Task: estimate the r2SCAN meta-GGA result for an O atom (neighbours In at 2.08 Å (which has 4 O), In at 2.12 Å (6 O), Zn at 2.24 Å (5 O), In at 2.25 Å (6 O); 2.97 Å from the defect) at an O vacancy (charge +1; the missing O was bonded to 3 In; nearest metals In at 1.8 Å, In at 2.0 Å, In at 2.2 Å, In at 3.6 Å and In at 3.6 Å) in amorphous In-Zn oxide (In:Zn = 5:1) (remark: not checked against measurements; a learned potential made the glass; this form is never the stable one in HSE06).
Answer: isotropic ¹⁷O hyperfine constant a_iso -22.9 MHz, ¹⁷O hyperfine coupling Axx (smallest-magnitude principal value) -11.7 MHz, intermediate-magnitude principal value of the ¹⁷O hyperfine tensor -11.9 MHz and largest-magnitude principal value of the ¹⁷O hyperfine tensor -45.1 MHz

Q: What does LAK on r2SCAN geometries give for an O atom (neighbours Ga at 1.83 Å (which has 5 O), Ga at 1.83 Å (3 O), Zn at 1.90 Å (4 O); 2.94 Å from the defect) at an O vacancy (charge +1; the missing O was bonded to 3 Ga; nearest metals Ga at 1.7 Å, Ga at 1.8 Å, Ga at 1.9 Å, Zn at 3.5 Å and Zn at 3.5 Å) in amorphous In-Ga-Zn oxide (In:Ga:Zn = 1:3:2) (remark: not checked against measurements; a learned potential made the glass; this form is never the stable one in HSE06)?
A: The isotropic ¹⁷O hyperfine constant a_iso is -52.1 MHz, the ¹⁷O hyperfine coupling Axx (smallest-magnitude principal value) is -41.7 MHz, the intermediate-magnitude principal value of the ¹⁷O hyperfine tensor is -42.0 MHz and the largest-magnitude principal value of the ¹⁷O hyperfine tensor is -72.6 MHz.

Q: What does HSE06 on r2SCAN geometries give for an O atom (neighbours Ga at 1.86 Å (which has 4 O), Ga at 1.98 Å (5 O), Ga at 2.04 Å (5 O), Ga at 2.28 Å (4 O); 4.73 Å from the defect) at an O vacancy (charge +1; the missing O was bonded to 2 Ga and 1 Zn; nearest metals Ga at 1.7 Å, Ga at 2.5 Å, Zn at 2.8 Å, Ga at 3.4 Å and Ga at 3.6 Å) in amorphous Ga-Zn oxide (Ga:Zn = 5:1) (remark: not checked against measurements; a learned potential made the glass; it may ionize in a larger cell; this form is never the stable one in HSE06)?
A: The isotropic ¹⁷O hyperfine constant a_iso is -93.0 MHz, the ¹⁷O hyperfine coupling Axx (smallest-magnitude principal value) is -85.0 MHz, the intermediate-magnitude principal value of the ¹⁷O hyperfine tensor is -85.0 MHz and the largest-magnitude principal value of the ¹⁷O hyperfine tensor is -110 MHz.

Q: What does LAK on r2SCAN geometries give for an O atom (neighbours Ga at 1.93 Å (which has 6 O), Ga at 1.95 Å (5 O), Ga at 1.96 Å (5 O), Ga at 2.04 Å (4 O); 4.39 Å from the defect) at an O vacancy holding one H (charge 0; as H on metal; the missing O was bonded to 3 Ga; nearest metals Ga at 1.8 Å, Ga at 2.0 Å, Ga at 2.6 Å, Ga at 2.7 Å and Ga at 3.0 Å) in amorphous Ga2O3 (remark: not checked against measurements; a learned potential made the glass; it may ionize in a larger cell; this form is never the stable one in HSE06)?
A: The isotropic ¹⁷O hyperfine constant a_iso is -73.6 MHz, the ¹⁷O hyperfine coupling Axx (smallest-magnitude principal value) is -66.6 MHz, the intermediate-magnitude principal value of the ¹⁷O hyperfine tensor is -66.6 MHz and the largest-magnitude principal value of the ¹⁷O hyperfine tensor is -87.5 MHz.

Task: estimate the HSE06 on r2SCAN geometries result for an O atom (neighbours In at 2.13 Å (which has 6 O), In at 2.13 Å (4 O), In at 2.14 Å (6 O), In at 2.31 Å (6 O); 3.58 Å from the defect) at an O vacancy (charge +1; the missing O was bonded to 4 In; nearest metals In at 2.0 Å, In at 2.3 Å, In at 2.4 Å, In at 2.8 Å and Zn at 3.7 Å) in amorphous indium-zinc oxide (2:1 In:Zn) (remark: not checked against measurements; a learned potential made the glass; the structure isn't a minimum in HSE06; it may ionize in a larger cell; this form is never the stable one in HSE06).
Answer: isotropic ¹⁷O hyperfine constant a_iso -44.0 MHz, ¹⁷O hyperfine coupling Axx (smallest-magnitude principal value) -37.4 MHz, intermediate-magnitude principal value of the ¹⁷O hyperfine tensor -37.6 MHz and largest-magnitude principal value of the ¹⁷O hyperfine tensor -57.0 MHz

Q: What does r2SCAN meta-GGA give for an O atom (neighbours Ga at 1.87 Å (which has 3 O), Ga at 1.87 Å (4 O), Ga at 1.96 Å (4 O); 3.08 Å from the defect) at an O vacancy (charge +1; the missing O was bonded to 2 In and 2 Ga; nearest metals Ga at 1.8 Å, Ga at 2.1 Å, In at 2.2 Å, In at 2.5 Å and Zn at 3.3 Å) in amorphous In-Ga-Zn oxide (In:Ga:Zn = 2:3:1) (remark: not checked against measurements; a learned potential made the glass; this form is never the stable one in HSE06)?
A: The isotropic ¹⁷O hyperfine constant a_iso is -56.5 MHz, the ¹⁷O hyperfine coupling Axx (smallest-magnitude principal value) is -49.1 MHz, the intermediate-magnitude principal value of the ¹⁷O hyperfine tensor is -49.4 MHz and the largest-magnitude principal value of the ¹⁷O hyperfine tensor is -70.9 MHz.

Q: What does LAK on r2SCAN geometries give for an O atom (neighbours Ga at 1.88 Å (which has 4 O), Ga at 2.05 Å (5 O), In at 2.16 Å (4 O), Ga at 2.33 Å (6 O); 3.24 Å from the defect) at an O vacancy (charge +1; the missing O was bonded to 1 In, 1 Ga and 1 Zn; nearest metals In at 2.0 Å, Ga at 2.1 Å, Zn at 2.2 Å, Ga at 3.3 Å and Ga at 3.7 Å) in amorphous In-Ga-Zn-O (In:Ga:Zn = 1:4:1) (remark: not checked against measurements; a learned potential made the glass; this form is never the stable one in HSE06)?
A: The isotropic ¹⁷O hyperfine constant a_iso is -73.0 MHz, the ¹⁷O hyperfine coupling Axx (smallest-magnitude principal value) is -62.0 MHz, the intermediate-magnitude principal value of the ¹⁷O hyperfine tensor is -62.0 MHz and the largest-magnitude principal value of the ¹⁷O hyperfine tensor is -97.0 MHz.

Q: What does r2SCAN meta-GGA give for an O atom (neighbours Ga at 1.83 Å (which has 4 O), Ga at 1.90 Å (3 O), Ga at 1.94 Å (5 O); 2.32 Å from the defect) at an O vacancy holding two H (charge +1; as H2; the missing O was bonded to 4 Ga; nearest metals Ga at 1.9 Å, Ga at 2.2 Å, Ga at 2.3 Å, Ga at 2.3 Å and Ga at 3.3 Å) in amorphous indium-gallium oxide (1:2 In:Ga) (remark: not checked against measurements; a learned potential made the glass; this form is never the stable one in HSE06)?
A: The isotropic ¹⁷O hyperfine constant a_iso is -38.1 MHz, the ¹⁷O hyperfine coupling Axx (smallest-magnitude principal value) is -26.5 MHz, the intermediate-magnitude principal value of the ¹⁷O hyperfine tensor is -26.6 MHz and the largest-magnitude principal value of the ¹⁷O hyperfine tensor is -61.0 MHz.

Task: estimate the r2SCAN meta-GGA result for an O atom (neighbours Ga at 1.81 Å (which has 3 O), Zn at 1.94 Å (4 O), In at 2.13 Å (5 O); 3.21 Å from the defect) at an O vacancy holding two H (charge +1; as H2; the missing O was bonded to 2 In, 1 Ga and 1 Zn; nearest metals Zn at 2.2 Å, Ga at 2.3 Å, In at 2.6 Å, In at 2.6 Å and Ga at 3.2 Å) in a-InGaZnO4 at a low density of 4.75 g/cm³ (remark: not checked against measurements; a learned potential made the glass; this form is never the stable one in HSE06).
Answer: isotropic ¹⁷O hyperfine constant a_iso -28.8 MHz, ¹⁷O hyperfine coupling Axx (smallest-magnitude principal value) -20.1 MHz, intermediate-magnitude principal value of the ¹⁷O hyperfine tensor -20.3 MHz and largest-magnitude principal value of the ¹⁷O hyperfine tensor -46.2 MHz

Q: What does LAK on r2SCAN geometries give for an O atom (neighbours Ga at 1.93 Å (which has 5 O), In at 2.27 Å (5 O), In at 2.28 Å (7 O), In at 2.34 Å (6 O); H at 1.87 Å; 1.87 Å from the defect) at interstitial H (charge 0; as H on metal; nearest metals In at 2.1 Å, Ga at 2.7 Å, In at 2.8 Å, In at 3.2 Å and Ga at 3.2 Å) in amorphous In-Ga oxide (In:Ga = 2:1) (remark: a learned potential made the glass; the structure isn't a minimum in HSE06; this form is never the stable one in HSE06)?
A: The isotropic ¹⁷O hyperfine constant a_iso is -112 MHz, the ¹⁷O hyperfine coupling Axx (smallest-magnitude principal value) is -70.0 MHz, the intermediate-magnitude principal value of the ¹⁷O hyperfine tensor is -71.0 MHz and the largest-magnitude principal value of the ¹⁷O hyperfine tensor is -195 MHz.

Q: What does r2SCAN meta-GGA give for an O atom (neighbours Ga at 1.87 Å (which has 4 O), Ga at 1.92 Å (4 O), Zn at 2.01 Å (4 O); 2.68 Å from the defect) at an O vacancy (charge +1; the missing O was bonded to 1 In, 1 Ga and 2 Zn; nearest metals Ga at 1.8 Å, Zn at 2.2 Å, In at 2.5 Å, Zn at 2.6 Å and Zn at 3.2 Å) in amorphous In-Ga-Zn oxide (In:Ga:Zn = 1:1:4) (remark: not checked against measurements; a learned potential made the glass; this form is never the stable one in HSE06)?
A: The isotropic ¹⁷O hyperfine constant a_iso is -122 MHz, the ¹⁷O hyperfine coupling Axx (smallest-magnitude principal value) is -110 MHz, the intermediate-magnitude principal value of the ¹⁷O hyperfine tensor is -110 MHz and the largest-magnitude principal value of the ¹⁷O hyperfine tensor is -147 MHz.

Q: What does HSE06 on r2SCAN geometries give for an O atom (neighbours Ga at 1.83 Å (which has 4 O), Ga at 1.85 Å (4 O), In at 2.18 Å (5 O); 3.12 Å from the defect) at an O vacancy (charge +1; the missing O was bonded to 1 In and 2 Ga; nearest metals Ga at 2.1 Å, In at 2.1 Å, Ga at 2.6 Å, Ga at 2.9 Å and Ga at 3.4 Å) in amorphous In-Ga oxide (In:Ga = 1:5) (remark: not checked against measurements; a learned potential made the glass; it may ionize in a larger cell; this form is never the stable one in HSE06)?
A: The isotropic ¹⁷O hyperfine constant a_iso is -68.2 MHz, the ¹⁷O hyperfine coupling Axx (smallest-magnitude principal value) is -65.2 MHz, the intermediate-magnitude principal value of the ¹⁷O hyperfine tensor is -65.3 MHz and the largest-magnitude principal value of the ¹⁷O hyperfine tensor is -74.0 MHz.

Task: estimate the HSE06 on r2SCAN geometries result for an O atom (neighbours Zn at 2.02 Å (which has 4 O), Zn at 2.07 Å (4 O), In at 2.16 Å (4 O), In at 2.19 Å (5 O); 2.82 Å from the defect) at an O vacancy (charge +1; the missing O was bonded to 2 In and 2 Zn; nearest metals In at 2.0 Å, Zn at 2.2 Å, Zn at 2.6 Å, In at 3.2 Å and In at 3.5 Å) in amorphous In-Ga-Zn-O (In:Ga:Zn = 4:2:3) (remark: not checked against measurements; a learned potential made the glass; it may ionize in a larger cell; this form is never the stable one in HSE06).
Answer: isotropic ¹⁷O hyperfine constant a_iso -116 MHz, ¹⁷O hyperfine coupling Axx (smallest-magnitude principal value) -103 MHz, intermediate-magnitude principal value of the ¹⁷O hyperfine tensor -104 MHz and largest-magnitude principal value of the ¹⁷O hyperfine tensor -141 MHz

Task: estimate the LAK on r2SCAN geometries result for an O atom (neighbours Zn at 1.92 Å (which has 4 O), Zn at 1.93 Å (4 O), Zn at 1.94 Å (3 O), Zn at 2.11 Å (5 O); 5.51 Å from the defect) at an O vacancy (charge +1; the missing O was bonded to 3 In and 1 Zn; nearest metals In at 2.3 Å, In at 2.4 Å, Zn at 2.5 Å, In at 2.8 Å and Ga at 3.0 Å) in amorphous In-Ga-Zn-O (In:Ga:Zn = 2:1:3) (remark: not checked against measurements; a learned potential made the glass; this form is never the stable one in HSE06).
Answer: isotropic ¹⁷O hyperfine constant a_iso -38.0 MHz, ¹⁷O hyperfine coupling Axx (smallest-magnitude principal value) -27.9 MHz, intermediate-magnitude principal value of the ¹⁷O hyperfine tensor -28.1 MHz and largest-magnitude principal value of the ¹⁷O hyperfine tensor -57.9 MHz

Q: What does r2SCAN meta-GGA give for an O atom (neighbours Zn at 1.95 Å (which has 4 O), Zn at 1.97 Å (5 O), Zn at 1.98 Å (4 O); H at 2.20 Å; 2.2 Å from the defect) with the most spin in its sphere at interstitial H (charge 0; as H on metal; nearest metals Zn at 1.6 Å, Zn at 1.7 Å, Ga at 2.6 Å, Zn at 2.7 Å and Zn at 2.9 Å) in amorphous gallium-zinc oxide (1:2 Ga:Zn) (remark: a learned potential made the glass; the structure isn't a minimum in HSE06; this form is never the stable one in HSE06)?
A: The isotropic ¹⁷O hyperfine constant a_iso is -42.0 MHz, the ¹⁷O hyperfine coupling Axx (smallest-magnitude principal value) is -8.0 MHz, the intermediate-magnitude principal value of the ¹⁷O hyperfine tensor is -9.0 MHz and the largest-magnitude principal value of the ¹⁷O hyperfine tensor is -109 MHz.

Q: What does LAK on r2SCAN geometries give for an O atom (neighbours Zn at 1.93 Å (which has 5 O), Zn at 2.00 Å (4 O), Zn at 2.03 Å (4 O), In at 2.18 Å (4 O); 3.02 Å from the defect) at an O vacancy (charge +1; the missing O was bonded to 1 In and 2 Zn; nearest metals Zn at 1.9 Å, In at 2.0 Å, Zn at 2.9 Å, Zn at 3.3 Å and Zn at 3.4 Å) in amorphous indium-zinc oxide (1:2 In:Zn) (remark: not checked against measurements; a learned potential made the glass; it may ionize in a larger cell; this form is never the stable one in HSE06)?
A: The isotropic ¹⁷O hyperfine constant a_iso is -60.8 MHz, the ¹⁷O hyperfine coupling Axx (smallest-magnitude principal value) is -48.6 MHz, the intermediate-magnitude principal value of the ¹⁷O hyperfine tensor is -48.9 MHz and the largest-magnitude principal value of the ¹⁷O hyperfine tensor is -85.0 MHz.

Task: estimate the HSE06 on r2SCAN geometries result for an O atom (neighbours In at 2.15 Å (which has 5 O), In at 2.21 Å (5 O), In at 2.23 Å (6 O), In at 2.24 Å (6 O); 3.13 Å from the defect) at an O vacancy (charge +1; the missing O was bonded to 2 In and 2 Zn; nearest metals Zn at 1.8 Å, In at 2.1 Å, Zn at 2.2 Å, In at 2.9 Å and Zn at 3.0 Å) in amorphous In-Zn oxide (In:Zn = 1:3) (remark: not checked against measurements; a learned potential made the glass; it may ionize in a larger cell; this form is never the stable one in HSE06).
Answer: isotropic ¹⁷O hyperfine constant a_iso -61.4 MHz, ¹⁷O hyperfine coupling Axx (smallest-magnitude principal value) -50.8 MHz, intermediate-magnitude principal value of the ¹⁷O hyperfine tensor -51.2 MHz and largest-magnitude principal value of the ¹⁷O hyperfine tensor -82.1 MHz

Q: What does r2SCAN meta-GGA give for an O atom (neighbours Ga at 1.91 Å (which has 3 O), Ga at 1.92 Å (4 O), Ga at 1.92 Å (4 O), Zn at 2.36 Å (4 O); 3.17 Å from the defect) at an O vacancy (charge +1; the missing O was bonded to 2 Ga and 1 Zn; nearest metals Zn at 1.6 Å, Ga at 1.7 Å, Ga at 2.7 Å, Ga at 3.2 Å and Ga at 3.5 Å) in amorphous gallium-zinc oxide (2:1 Ga:Zn) (remark: not checked against measurements; a learned potential made the glass; this form is never the stable one in HSE06)?
A: The isotropic ¹⁷O hyperfine constant a_iso is -31.9 MHz, the ¹⁷O hyperfine coupling Axx (smallest-magnitude principal value) is -20.0 MHz, the intermediate-magnitude principal value of the ¹⁷O hyperfine tensor is -20.1 MHz and the largest-magnitude principal value of the ¹⁷O hyperfine tensor is -55.6 MHz.

Q: What does r2SCAN meta-GGA give for an O atom (neighbours Zn at 1.99 Å (which has 4 O), In at 2.10 Å (4 O), In at 2.13 Å (6 O), In at 2.54 Å (7 O); 3.53 Å from the defect) at an O vacancy (charge +1; the missing O was bonded to 3 In and 1 Ga; nearest metals In at 2.0 Å, In at 2.2 Å, In at 2.3 Å, Ga at 2.9 Å and Zn at 3.2 Å) in amorphous In-Ga-Zn-O (In:Ga:Zn = 3:1:2) (remark: not checked against measurements; a learned potential made the glass; this form is never the stable one in HSE06)?
A: The isotropic ¹⁷O hyperfine constant a_iso is -41.8 MHz, the ¹⁷O hyperfine coupling Axx (smallest-magnitude principal value) is -27.2 MHz, the intermediate-magnitude principal value of the ¹⁷O hyperfine tensor is -27.3 MHz and the largest-magnitude principal value of the ¹⁷O hyperfine tensor is -70.9 MHz.

Task: estimate the r2SCAN meta-GGA result for an O atom (neighbours Zn at 1.96 Å (which has 3 O), Zn at 2.02 Å (4 O), In at 2.19 Å (6 O), Ga at 2.23 Å (6 O), In at 2.37 Å (4 O); 3.15 Å from the defect) at an O vacancy holding one H (charge 0; as H on metal; the missing O was bonded to 2 Ga and 1 Zn; nearest metals In at 1.9 Å, Zn at 2.2 Å, Ga at 2.7 Å, In at 3.0 Å and Ga at 3.1 Å) in amorphous In-Ga-Zn-O (In:Ga:Zn = 1:1:2) (remark: not checked against measurements; a learned potential made the glass; it may ionize in a larger cell; this form is never the stable one in HSE06).
Answer: isotropic ¹⁷O hyperfine constant a_iso -98.0 MHz, ¹⁷O hyperfine coupling Axx (smallest-magnitude principal value) -81.0 MHz, intermediate-magnitude principal value of the ¹⁷O hyperfine tensor -82.0 MHz and largest-magnitude principal value of the ¹⁷O hyperfine tensor -132 MHz

Task: estimate the r2SCAN meta-GGA result for an O atom (neighbours Ga at 1.87 Å (which has 3 O), Zn at 2.00 Å (4 O), In at 2.22 Å (6 O); 2.89 Å from the defect) at an O vacancy (charge +1; the missing O was bonded to 1 In, 1 Ga and 1 Zn; nearest metals Ga at 1.8 Å, Zn at 2.1 Å, In at 2.4 Å, Zn at 3.3 Å and Zn at 3.8 Å) in amorphous In-Ga-Zn-O (In:Ga:Zn = 5:1:6) (remark: not checked against measurements; a learned potential made the glass; it may ionize in a larger cell; this form is never the stable one in HSE06).
Answer: isotropic ¹⁷O hyperfine constant a_iso -65.2 MHz, ¹⁷O hyperfine coupling Axx (smallest-magnitude principal value) -54.7 MHz, intermediate-magnitude principal value of the ¹⁷O hyperfine tensor -55.1 MHz and largest-magnitude principal value of the ¹⁷O hyperfine tensor -85.9 MHz

Q: What does HSE06 on r2SCAN geometries give for an O atom (neighbours Ga at 1.83 Å (which has 3 O), Zn at 1.94 Å (4 O), Zn at 1.98 Å (4 O); 2.82 Å from the defect) at an O vacancy holding one H (charge 0; as H on metal; the missing O was bonded to 2 Ga and 1 Zn; nearest metals Zn at 1.8 Å, Ga at 1.9 Å, Ga at 2.1 Å, Zn at 3.4 Å and Ga at 3.5 Å) in amorphous Ga-Zn oxide (Ga:Zn = 1:1) (remark: not checked against measurements; a learned potential made the glass; this form is never the stable one in HSE06)?
A: The isotropic ¹⁷O hyperfine constant a_iso is -30.0 MHz, the ¹⁷O hyperfine coupling Axx (smallest-magnitude principal value) is -19.0 MHz, the intermediate-magnitude principal value of the ¹⁷O hyperfine tensor is -19.2 MHz and the largest-magnitude principal value of the ¹⁷O hyperfine tensor is -52.0 MHz.

Q: What does HSE06 on r2SCAN geometries give for an O atom (neighbours Zn at 2.00 Å (which has 4 O), Zn at 2.04 Å (4 O), Zn at 2.16 Å (4 O), In at 2.19 Å (5 O); 2.37 Å from the defect) at interstitial H (charge 0; as H on metal; nearest metals Zn at 1.6 Å, Zn at 1.8 Å, In at 2.7 Å, Zn at 2.9 Å and Zn at 2.9 Å) in amorphous indium-zinc oxide (1:5 In:Zn) (remark: a learned potential made the glass; the structure isn't a minimum in HSE06; this form is never the stable one in HSE06)?
A: The isotropic ¹⁷O hyperfine constant a_iso is -43.9 MHz, the ¹⁷O hyperfine coupling Axx (smallest-magnitude principal value) is -20.1 MHz, the intermediate-magnitude principal value of the ¹⁷O hyperfine tensor is -20.5 MHz and the largest-magnitude principal value of the ¹⁷O hyperfine tensor is -91.0 MHz.

Q: What does HSE06 on r2SCAN geometries give for an O atom (neighbours Zn at 1.93 Å (which has 4 O), Zn at 1.94 Å (4 O), Zn at 1.97 Å (4 O), Zn at 1.98 Å (5 O); 2.41 Å from the defect) at interstitial H (charge 0; as H on metal; nearest metals Zn at 1.8 Å, Zn at 1.8 Å, In at 3.6 Å, In at 3.6 Å and Zn at 3.6 Å) in amorphous indium-zinc oxide (1:1 In:Zn) (remark: a learned potential made the glass; this form is never the stable one in HSE06)?
A: The isotropic ¹⁷O hyperfine constant a_iso is -48.0 MHz, the ¹⁷O hyperfine coupling Axx (smallest-magnitude principal value) is -21.0 MHz, the intermediate-magnitude principal value of the ¹⁷O hyperfine tensor is -21.0 MHz and the largest-magnitude principal value of the ¹⁷O hyperfine tensor is -100 MHz.

Task: estimate the LAK on r2SCAN geometries result for an O atom (neighbours Ga at 1.89 Å (which has 4 O), Zn at 1.95 Å (4 O), Zn at 1.99 Å (4 O); 2.45 Å from the defect) with the most spin in its sphere at interstitial H (charge 0; as H on metal; nearest metals Zn at 1.6 Å, Ga at 2.6 Å, Zn at 3.2 Å, Ga at 3.4 Å and In at 3.4 Å) in amorphous In-Ga-Zn-O (In:Ga:Zn = 1:2:1) (remark: a learned potential made the glass; the structure isn't a minimum in HSE06; this form is never the stable one in HSE06).
Answer: isotropic ¹⁷O hyperfine constant a_iso -78.0 MHz, ¹⁷O hyperfine coupling Axx (smallest-magnitude principal value) -34.0 MHz, intermediate-magnitude principal value of the ¹⁷O hyperfine tensor -34.0 MHz and largest-magnitude principal value of the ¹⁷O hyperfine tensor -167 MHz